Computed values

Hf-Mo compound Hf2Mo (C2/m, No. 12) by r²SCAN => volumetric mass density 12.76 g cm⁻³, cohesive energy per atom 6.17 eV/atom, density of states at the Fermi level 0.827 per eV per atom
F27 Ge4 N1 O2 Sc4 (P1, No. 1) by r2SCAN+rVV10 => volumetric mass density 2.97 g cm⁻³, cohesive energy per atom 4.87 eV/atom
Co7 Fe6 Ni10 O40 Si7 (Pm, No. 6) by r²SCAN => volumetric mass density 5.31 g cm⁻³, decomposition energy (negative if stable) 34 meV per atom, cohesive energy per atom 5.45 eV/atom, density of states at the Fermi level 0.09 per eV per atom
Sb1 Sc1 Se2 (P21/m, No. 11) by r2SCAN+rVV10 => volumetric mass density 5.13 g cm⁻³, decomposition energy (negative if stable) 33 meV per atom, cohesive energy per atom 4.37 eV/atom
V-Cu-Bi compound VCu2Bi (Pmm2, No. 25) by r2SCAN+rVV10 => volumetric mass density 9.46 g cm⁻³, decomposition energy (negative if stable) 35 meV per atom, cohesive energy per atom 3.92 eV/atom, density of states at the Fermi level 0.38 per eV per atom
Ba2TiF6 (Pbca) by r2SCAN+U => volumetric mass density 4.94 g cm⁻³
Al2C (R-3) by r²SCAN => volumetric mass density 2.84 g cm⁻³, decomposition energy (negative if stable) 53 meV per atom, cohesive energy per atom 5.05 eV/atom, density of states at the Fermi level 0.09 per eV per atom
SrMo2SnAs6 (P-1) by r²SCAN => volumetric mass density 6.45 g cm⁻³, decomposition energy (negative if stable) 78 meV per atom, cohesive energy per atom 3.74 eV/atom, density of states at the Fermi level 0.26 per eV per atom
tantalum molybdenum nitride TaMo2N3 (P3m1, No. 156) by r²SCAN => volumetric mass density 11.13 g cm⁻³, decomposition energy (negative if stable) 48 meV per atom, cohesive energy per atom 6.37 eV/atom, density of states at the Fermi level 0.28 per eV per atom
zirconium tantalum carbide ZrTa5C2 (Pm, No. 6) by r²SCAN => volumetric mass density 13.67 g cm⁻³, decomposition energy (negative if stable) 48 meV per atom, cohesive energy per atom 8.08 eV/atom, density of states at the Fermi level 0.43 per eV per atom
B1 N3 Zn3 (P213, No. 198) by r²SCAN => volumetric mass density 5.30 g cm⁻³, decomposition energy (negative if stable) 69 meV per atom, cohesive energy per atom 3.91 eV/atom
NiPd2O3 (Pmna) by r2SCAN+U => volumetric mass density 7.35 g cm⁻³, decomposition energy (negative if stable) 69 meV per atom
aluminum tin nitride AlSnN (P-3m1, No. 164) by r2SCAN+rVV10 => volumetric mass density 4.66 g cm⁻³, decomposition energy (negative if stable) 510 meV per atom, cohesive energy per atom 4.61 eV/atom, density of states at the Fermi level 0.22 per eV per atom
scandium molybdenum nitride Sc3MoN5 (P63/mmc, No. 194) by r²SCAN => volumetric mass density 4.73 g cm⁻³, decomposition energy (negative if stable) 235 meV per atom, cohesive energy per atom 6.00 eV/atom, density of states at the Fermi level 0.28 per eV per atom
Sb2 Sn1 Te1 Zn2 (R3m, No. 160) by r2SCAN+rVV10 => volumetric mass density 5.70 g cm⁻³, density of states at the Fermi level 0.067 per eV per atom
calcium aluminum tantalum sulfide CaAl2TaS6 (P-1, No. 2) by r²SCAN => volumetric mass density 3.44 g cm⁻³, decomposition energy (negative if stable) 37 meV per atom, cohesive energy per atom 4.96 eV/atom, density of states at the Fermi level 0.09 per eV per atom
magnesium niobium vanadium oxide MgNb2V2O8 (P21212, No. 18) by r2SCAN+U => volumetric mass density 5.07 g cm⁻³
As2 Cs2 Si1 (Ibam, No. 72) by r²SCAN => volumetric mass density 4.08 g cm⁻³, decomposition energy (negative if stable) -99 meV per atom, cohesive energy per atom 2.96 eV/atom
B1 P5 Si3 (P1, No. 1) by r2SCAN+rVV10 => volumetric mass density 2.66 g cm⁻³, decomposition energy (negative if stable) 96 meV per atom, cohesive energy per atom 4.42 eV/atom
Al1 B1 Mn1 O5 (Pnnm, No. 58) by r2SCAN+U => volumetric mass density 3.72 g cm⁻³, decomposition energy (negative if stable) 44 meV per atom
sodium molybdenum rhenium oxide NaMoRe2O6 (P1, No. 1) by r²SCAN => volumetric mass density 8.35 g cm⁻³, decomposition energy (negative if stable) 48 meV per atom, cohesive energy per atom 5.68 eV/atom
lithium cobalt nitride LiCoN (Pnma, No. 62) by r²SCAN => volumetric mass density 4.39 g cm⁻³, decomposition energy (negative if stable) 14 meV per atom, cohesive energy per atom 3.95 eV/atom
O5 Pd2 Si1 Zn1 (P4/nmm, No. 129) by r²SCAN => volumetric mass density 6.28 g cm⁻³, decomposition energy (negative if stable) 215 meV per atom, cohesive energy per atom 4.60 eV/atom
Ba-Sr-Pb-Sn compound BaSr2Pb2Sn4 (C2/m, No. 12) by r2SCAN+rVV10 => volumetric mass density 6.51 g cm⁻³, decomposition energy (negative if stable) 28 meV per atom, cohesive energy per atom 3.52 eV/atom, density of states at the Fermi level 0.06 per eV per atom